Compound, Symmetry, Case, Theory, Remark, Result
bare TiN(100), -, "reaction [C5H4N]* + Ru(EtCp)2 → EtCp* + [C5H4N]Ru(EtCp)* (Ru(EtCp)2 = bis(ethylcyclopentadienyl)ruthenium) at a full inhibitor layer of pyridine (bound by pyridine → C5H4N* + ½ H2; 4.5 per nm²), less one molecule per cell,, 1.78 nm² cell, gas at 10 Pa", transition-state theory on r2SCAN+rVV10, "not checked against measurements; a structure isn't fully relaxed; from a constrained structure, not a true saddle; its electronic state is in doubt; the final products' energy is unknown; with estimated vibrations", "log10(r_net / s⁻¹) per site at 150 °C, competing reactions neglected -64.8; log10(r_net / s⁻¹) per site at 250 °C, competing reactions neglected -52.6; log10(r_net / s⁻¹) per site at 350 °C, competing reactions neglected -44.3"
wurtzite aluminum nitride, -, "complex of an Al monovacancy and Hf substituting for Al, most stable configuration on the diffusion path", PBEsol, a rival form or path lies close; not checked against measurements, "lowest of the three principal elastic dipole components, charge -2, Fermi level pinned to the VBM (positive = lattice dilation) -13.9 eV; median eigenvalue of Pij for q = -2 and EF = Ev (positive = lattice expansion) 24.9 eV; maximum eigenvalue of the elastic dipole tensor Pij for q = -2 and EF = E_VBM (positive = expansive) 27.7 eV"
pristine surface of amorphous InGaZnO4, -, "surface O atom (bonded to H and 2 Ga; donating an H bond to O; 0.3 Å below the adsorbate-free surface's top heavy atom) beside reacted H2O2 (split into HO2 (on Zn) and H (on O)), adsorbed at an areal density of 0.86/nm²", r2SCAN+rVV10, "one small patch, and a learned potential made the glass; other products may be lower", O-H bond distance 1.00 angstrom; O-Ga bond length (min) 1.94 angstrom; longest O–Ga bond length 1.95 angstrom; hydrogen-bond distance from the donated H to the O acceptor 1.73 angstrom
clean GaAs(001)-c(4×4)α surface, -, "neutral Sb atom on As's site, slab model with a 1.28 nm² lateral cell", RPBE//r2SCAN+rVV10, r2SCAN+rVV10 missed its lab check, segregation energy from the eighth atomic layer to the top atomic layer (negative if favourable) -0.68 eV; segregation energy from the eighth atomic layer to the second atomic layer (a fourfold site) (negative if favourable) -0.12 eV; segregation energy from the eighth atomic layer to the second atomic layer (a fourfold site next to two anions) (negative if favourable) -0.42 eV; segregation energy from the eighth atomic layer to the second atomic layer (a threefold site) (negative if favourable) -0.33 eV; segregation energy from the eighth atomic layer to the second atomic layer (a threefold site next to one anion) (negative if favourable) -0.47 eV; segregation energy from the eighth atomic layer to the fourth atomic layer (negative if favourable) -0.10 eV
zero-bias junction of w-ZnO(0001) with Nb-terminated NbN(111) on both sides, -, "film: 8 cation layers, single domain, electrodes: rock-salt NbN strained to film", PBEsol with a finer k-mesh on r2SCAN+rVV10 geometries, "the same calculation in HSE06 missed its lab check; an interface reacted; carriers spilled into the film in r2SCAN+rVV10, so barriers and fields reflect a pinned band edge, not the interface", electron barrier height for polarization directed away from the interface -1.02 eV; electron barrier Φe at the interface with positive bound polarization charge -0.25 eV; depth of the valence-band maximum below the electrode Fermi level (P away from the interface) 1.73 eV; Φp (P pointing toward the interface) 0.96 eV
o-hafnia, "Pca2_1, #29", "K interstitial migration, path: the lowest for long-range travel along one line, charge +1", r2SCAN, a rival form or path lies close; not checked against measurements, "volume of migration, defined as +∂Em/∂p 2.3 Å³; dE_m/dε for in-plane biaxial strain, (001) plane (ε > 0 in tension) 71 meV/%; dE_m/dε (uniaxial stress ∥ [100], tensile ε > 0) 49 meV/%"
amorphous TiO2 with 4.1 OH/nm², -, "reaction C4H12NSi* + H2 → C4H13NSi + H* at a full inhibitor layer of bis(dimethylamino)dimethylsilane (bound by SiMe2(NMe2)2 + H* → SiC4H12N* + C2H7N; 2.0 per nm²), surface cell area 1.46 nm², p = 10 Pa", transition-state theory on HSE06-D3(BJ)//r2SCAN+rVV10, r2SCAN+rVV10 missed its lab check on layers' densities and losses; one patch of a glass that a learned potential made; the saddle covers only part of the step; with estimated vibrations, decadic logarithm of the rate coefficient in s⁻¹ for reaction out of the adsorbed state at 250 °C -9.0
"GaN (wurtzite), Sb content 25% of cation sites", -, "unstressed single-domain crystal, disorder represented by a single Ga36Sb12N48 quasirandom cell", LDA, "the same calculation in r2SCAN+rVV10 missed its lab check; the gap is narrow, which makes responses unsure", 31 component of the piezoelectric strain tensor d 1.6 pm/V; 15 component of the piezoelectric strain tensor d -4.0 pm/V
amorphous 1:1:2 indium-gallium-zinc oxide, -, metal with a share of the trapped electrons at interstitial H (charge -1; with two electrons trapped on metals), HSE06 on r2SCAN geometries, "such values missed their lab check, which had only other elements; a learned potential made the glass; some sites may ionize in a larger cell; some sites aren't minima in HSE06; most sites include a lasting rearrangement of the glass; most sites are probably less stable than at charge +1", 3-site mean of the magnitude of C_Q = eQV_zz/h for In-115 bound to 5 O 194 MHz
Si–Si cleavage through H3PO4-assisted water attack on Si(SiH3)2(OH)-SiH3 (a molecular model of silicon) in aqueous solution, -, "3 additional explicit water molecules, 1 M etchant, direct pathway without adduct formation", r2SCAN-D4/SMD//B3LYP-D4, this method missed its lab check; the change with temperature is unreliable, log10 of the Eyring rate constant per bond (s⁻¹) at 80 °C and 1 M etchant -6.4; log10 of the Eyring rate constant per bond (s⁻¹) at 160 °C and 1 M etchant -4.8
gas-phase dissociative electron attachment e⁻ + RhCp(CO)(N2) → Rh(CO)(N2) + Cp⁻, -, -, PBE0-D3(BJ)//ωB97X-D3(BJ), not checked against measurements, thermodynamic threshold (T = 0 K) 1.46 eV
Ga vacancy with added 2 H near the interface of amorphous SiO2 on amorphous InGaZnO4 (model 2), -, "z = 2.4 Å into amorphous InGaZnO4, with z = 0 at interface 1", HSE06, one site in one model, net spin moment of the cell at charge -1 0.00 Bohr magnetons